First-principles data

With r²SCAN0, we obtain for H-type lanthanum pyrosilicate [No. 2] a magnetization M of 0.00 μB/atom.

Calculations on ZnCu2SiTe2S2 [No. 5] with r²SCANh yield a magnetization M of 0.00 μB/atom.

Calculations on Cs7Rb2OTe [Cmcm] with r2SCAN yield a mean atomic volume of 79.6 Å3/atom.

With phonons alone in r²SCAN, at 300 K, we obtain for GaScSi [No. 63] (spin-orbit: if heavy) a phonon-limited electrical resistivity at 300 K (r2SCAN, including any spin-orbit correction) of 25.29 μΩ cm and an electron λ_mfp (300 K, r2SCAN, any SOC correction applied) of 5.2 nm.

With anisotropic Eliashberg theory in r²SCAN, we obtain for Cu6GeSi [No. 225] a superconducting transition temperature from anisotropic Eliashberg theory with the r2SCAN functional of 0.0 K.

Calculations on Th2Rb7PSe10 [No. 8] with HSE06 yield a theoretical E_g^dir of 2.58 eV and a bandgap calculated with spin–orbit coupling (SOC) of 2.56 eV.

Calculations on the (10-10) facet of lutetium orthoaluminate (LuAlO3) [No. 194] with r2SCAN yield a VBM depth below vacuum of 5.55 eV.

Calculations on ZnGa2SiAs4 [I-4] with r2SCAN yield a density of 5.00 g/cm3, a ΔE vs. competing phases of 10 meV atom⁻¹ and a crystal binding energy relative to isolated atoms of 3.27 eV per atom.

With r2SCAN, we obtain for RhAuO2 [No. 166] an E_form of -0.67 eV per atom.

Calculations on Ta4C3 [No. 12] with r2SCAN yield a theoretical band gap E_g of 0.00 eV.

With Boltzmann equation in r²SCAN, we obtain for Sn2PtCaO6 [No. 65] (temperature: 300) (remark: without scattering by electrons) a κ_l,avg (300 K, phonon BTE, r2SCAN) of 18.92 W m⁻¹ K⁻¹, a 300 K lattice thermal conductivity (LTC) in the lowest-κ direction from r2SCAN Boltzmann transport calculations of 15.94 W m⁻¹ K⁻¹ and a κ_L,max/κ_L,min at 300 K (r2SCAN, BTE) of 1.29.

With r2SCAN, we obtain for NiFeSi4 (111) [No. 141] (NM calculation) a surface energy per unit area of 1.72 J m⁻².

Calculations on aluminum fluoride oxide (AlOF) [No. 160] with r²SCAN+rVV10 yield a magnetization M of 0.00 μB/atom.

Calculations on FeKOS [No. 63] (temperature: 300) with Boltzmann equation in the hybrid HSE06 (remark: without scattering by spins) yield an orientation-averaged phonon thermal conductivity at 300 K calculated with the HSE06 hybrid functional of 2.98 W m⁻¹ K⁻¹, a HSE06-BTE phonon thermal conductivity at 300 K, minimised over all directions of 0.94 W m⁻¹ K⁻¹ and a ratio of κ_L along the most conductive direction to that along the least conductive at 300 K (Boltzmann transport, HSE06) of 5.86.

Calculations on the (100) facet of hafnium sesquioxide (Hf2O3) [No. 115] with r2SCAN yield a surface energy per unit area of 1.59 J m⁻².

Measurements on LaB3O6 (C2/c) find a density of 4.18 g/cm³ (monoclinic, single crystal). Calculations on α-lanthanum metaborate with r2SCAN yield a density of 4.20 g/cm3, a ΔE vs. competing phases of 7 meV atom⁻¹ and a crystal binding energy relative to isolated atoms of 6.93 eV per atom.